Crystal; Space group; System; Theory; Remark; Result
ZrN; Fm-3m; in shear on (110) along [001], other stresses relaxed; RPBE; -; "τ_true at shear strain γ = 1.4% 1.62 GPa; τ_true at shear strain γ = 3.5% 4.08 GPa; τ_true at shear strain γ = 7% 8.31 GPa; τ_true at shear strain γ = 10.5% 12.9 GPa; τ_true at shear strain γ = 14% 17.7 GPa; τ_true at shear strain γ = 17.5% 22.5 GPa"
Al1 N1 Ti2; P6₃/mmc; Mₙ₊₁AXₙ structure, (0001) plane sheared along [21̄1̄0], remaining stresses relaxed to zero; RPBE; -; "τ_true at shear strain γ = 15.2% 12.6 GPa; τ_true at shear strain γ = 17.5% 12.1 GPa"
pentatungsten trisilicide; I4/mcm; W₅Si₃-type, (110)[11̄1] shear, other stress components relaxed; DFT (r2SCAN); -; "τ_true at shear strain γ = 21% 18.8 GPa; τ_true at shear strain γ = 22.8% 19.0 GPa; τ_true at shear strain γ = 24.5% 18.9 GPa"
Ru; Fm-3m; in shear on (111) along [1-10], other stresses relaxed; RPBE; past the first instability in r2SCAN; "τ_true at shear strain γ = 10.5% 14.9 GPa; τ_true at shear strain γ = 14% 19.2 GPa; τ_true at shear strain γ = 17.5% 22.3 GPa; τ_true at shear strain γ = 21% 23.8 GPa; τ_true at shear strain γ = 24.5% 22.9 GPa"
zirconium oxide; P2₁/c; baddeleyite form, lattice parameters a < b < c, monoclinic angle β = 99°, under (011)[100] shear stress only; RPBE; -; "τ_true at shear strain γ = 1.4% 1.17 GPa; τ_true at shear strain γ = 3.5% 2.81 GPa; τ_true at shear strain γ = 7% 5.08 GPa; τ_true at shear strain γ = 8.8% 5.70 GPa; τ_true at shear strain γ = 9.3% 5.75 GPa; τ_true at shear strain γ = 10.5% 5.55 GPa"
NbN; Fm-3m; in shear on (110) along [001], other stresses relaxed; RPBE; in r2SCAN the structure is unstable, or nearly so, even before it's strained; "τ_true at shear strain γ = 1.4% 0.89 GPa; τ_true at shear strain γ = 3.5% 2.41 GPa; τ_true at shear strain γ = 7% 5.37 GPa; τ_true at shear strain γ = 10.5% 7.83 GPa; τ_true at shear strain γ = 14% 9.64 GPa; τ_true at shear strain γ = 15.8% 9.97 GPa"
GaAs; F-43m; ordered alloy with Ge on 1 of 8 Ga sites, neutral Ga7GeAs8 cell of symmetry F-43m, in shear on (111) along [11-2], other stresses relaxed; RPBE; -; "τ_true at shear strain γ = 1.4% 0.34 GPa; τ_true at shear strain γ = 3.5% 0.82 GPa; τ_true at shear strain γ = 7% 1.54 GPa; τ_true at shear strain γ = 10.5% 2.16 GPa; τ_true at shear strain γ = 14% 2.66 GPa; τ_true at shear strain γ = 17.5% 3.10 GPa"
cobalt monoaluminide; Pm3̄m; under (123)[111̄] shear, all other stress components relaxed; DFT (r2SCAN); run without spin, though a magnetic state lies lower at the highest stress; "τ_true at shear strain γ = 1.4% 1.80 GPa; τ_true at shear strain γ = 3.5% 4.56 GPa; τ_true at shear strain γ = 7% 8.90 GPa; τ_true at shear strain γ = 10.5% 12.7 GPa; τ_true at shear strain γ = 14% 16.1 GPa; τ_true at shear strain γ = 17.5% 18.6 GPa"
indium(III) arsenide; F4̄3m; under (110)[11̄0] shear, all other stress components relaxed; RPBE; -; "τ_true at shear strain γ = 42% 4.03 GPa; τ_true at shear strain γ = 45.5% 3.92 GPa"
Rh2 Si1; Pnma; Co₂Si prototype, b < a < c setting, pure shear stress on (010) along [001], other strains free to relax; DFT-PBEsol; -; "τ_true at shear strain γ = 1.4% 1.46 GPa; τ_true at shear strain γ = 3.5% 3.61 GPa; τ_true at shear strain γ = 7% 6.85 GPa; τ_true at shear strain γ = 10.5% 9.36 GPa; τ_true at shear strain γ = 12.2% 10.3 GPa; τ_true at shear strain γ = 14% 10.9 GPa"
boron nitride; P6₃/mmc; hexagonal layered structure, (0001) plane sheared in [21̄1̄0], with the other stresses fully relaxed; r2SCAN+rVV10; -; "τ_true at shear strain γ = 1.4% 0.09 GPa; τ_true at shear strain γ = 3.5% 0.21 GPa; τ_true at shear strain γ = 7% 0.35 GPa; τ_true at shear strain γ = 8.8% 0.40 GPa; τ_true at shear strain γ = 10.5% 0.41 GPa; τ_true at shear strain γ = 12.2% 0.40 GPa"
scandium trialuminide; Pm3̄m; L1₂ structure, superimposed hydrostatic pressure of 4 GPa, (111)[112̄] shear, other stresses relaxed, stress and strain relative to the pressurized cell; DFT (r2SCAN); -; "τ_true at shear strain γ = 1.4% 1.28 GPa; τ_true at shear strain γ = 3.5% 3.08 GPa; τ_true at shear strain γ = 7% 5.56 GPa; τ_true at shear strain γ = 10.5% 7.15 GPa; τ_true at shear strain γ = 14% 7.70 GPa; τ_true at shear strain γ = 17.5% 8.05 GPa"
germanium; Fd3̄m; ordered alloy with P on 1 of 16 Ge sites, F4̄3m Ge₁₅P cell, zero net charge, (111)[112̄] shear deformation with all other strains free to relax; RPBE; -; "τ_true at shear strain γ = 1.4% 0.37 GPa; τ_true at shear strain γ = 3.5% 0.90 GPa; τ_true at shear strain γ = 7% 1.66 GPa; τ_true at shear strain γ = 10.5% 2.40 GPa; τ_true at shear strain γ = 14% 3.04 GPa; τ_true at shear strain γ = 17.5% 3.56 GPa"
aluminium nitride; F4̄3m; under (111)[1̄1̄2] shear, all other stress components relaxed; DFT-PBEsol; -; "τ_true at shear strain γ = 1.4% 1.20 GPa; τ_true at shear strain γ = 3.5% 3.16 GPa; τ_true at shear strain γ = 7% 6.84 GPa; τ_true at shear strain γ = 10.5% 11.0 GPa; τ_true at shear strain γ = 14% 15.4 GPa; τ_true at shear strain γ = 17.5% 19.9 GPa"
nickel monogermanide; Pnma; MnP prototype, b < a < c setting, pure shear stress on (010) along [001], other strains free to relax; DFT (r2SCAN); -; τ_true at shear strain γ = 10.5% 4.91 GPa
carborundum; P6₃mc; wurtzite phase, under pure shear stress on the (0001) plane in the [21̄1̄0] direction; RPBE; -; "τ_true at shear strain γ = 21% 26.5 GPa; τ_true at shear strain γ = 24.5% 28.9 GPa; τ_true at shear strain γ = 28% 30.6 GPa; τ_true at shear strain γ = 31.5% 31.2 GPa; τ_true at shear strain γ = 35% 30.7 GPa; τ_true at shear strain γ = 38.5% 28.0 GPa"
IrAl3; P63/mmc; Na3As-type structure, in shear on (0001) along [-12-10], other stresses relaxed; DFT-PBEsol; -; "τ_true at shear strain γ = 1.4% 0.76 GPa; τ_true at shear strain γ = 3.5% 1.88 GPa; τ_true at shear strain γ = 7% 3.67 GPa; τ_true at shear strain γ = 10.5% 5.34 GPa; τ_true at shear strain γ = 14% 6.97 GPa; τ_true at shear strain γ = 17.5% 8.22 GPa"
zirconium trialuminide; I4/mmm; D0_23, relaxed (010)[100] shear; DFT (r2SCAN); -; "τ_true at shear strain γ = 1.4% 1.56 GPa; τ_true at shear strain γ = 3.5% 3.87 GPa; τ_true at shear strain γ = 7% 7.59 GPa; τ_true at shear strain γ = 10.5% 10.8 GPa; τ_true at shear strain γ = 14% 13.6 GPa; τ_true at shear strain γ = 17.5% 15.7 GPa"
hafnium monocarbide; Fm3̄m; under (111)[112̄] shear, all other stress components relaxed; RPBE; -; "τ_true at shear strain γ = 1.4% 2.58 GPa; τ_true at shear strain γ = 3.5% 6.51 GPa; τ_true at shear strain γ = 7% 13.1 GPa; τ_true at shear strain γ = 10.5% 19.5 GPa; τ_true at shear strain γ = 14% 25.5 GPa; τ_true at shear strain γ = 17.5% 31.1 GPa"
Al1 C1 Ti2; P6₃/mmc; Mₙ₊₁AXₙ structure, (0001) plane sheared along [21̄1̄0], remaining stresses relaxed to zero; DFT (r2SCAN); -; "τ_true at shear strain γ = 15.8% 11.2 GPa; τ_true at shear strain γ = 17.5% 10.5 GPa"
NbAl3; I4/mmm; D022 structure, in shear on (001) along [010], other stresses relaxed; DFT (r2SCAN); past the first instability in r2SCAN; "τ_true at shear strain γ = 24.5% 20.2 GPa; τ_true at shear strain γ = 28% 21.0 GPa; τ_true at shear strain γ = 31.5% 21.3 GPa; τ_true at shear strain γ = 35% 21.0 GPa; τ_true at shear strain γ = 38.5% 19.9 GPa"
equiatomic cobalt-iron; Pm3̄m; under (110)[001] shear, all other stress components relaxed; RPBE; past the first instability in PBEsol; "τ_true at shear strain γ = 21% 17.0 GPa; τ_true at shear strain γ = 24.5% 17.5 GPa; τ_true at shear strain γ = 28% 17.3 GPa; τ_true at shear strain γ = 31.5% 16.7 GPa"
titanium disilicide; Cmcm; C49 structure, axes a < c < b, shear on (001) along [100], all other stresses relaxed; DFT (r2SCAN); -; "τ_true at shear strain γ = 1.4% 1.98 GPa; τ_true at shear strain γ = 3.5% 4.89 GPa; τ_true at shear strain γ = 7% 9.43 GPa; τ_true at shear strain γ = 10.5% 13.4 GPa; τ_true at shear strain γ = 14% 16.5 GPa"
ruthenium monosilicide; Pm3̄m; under (112)[111̄] shear, all other stress components relaxed; DFT-PBEsol; -; "τ_true at shear strain γ = 1.4% 1.81 GPa; τ_true at shear strain γ = 3.5% 4.66 GPa; τ_true at shear strain γ = 7% 9.27 GPa; τ_true at shear strain γ = 10.5% 13.3 GPa"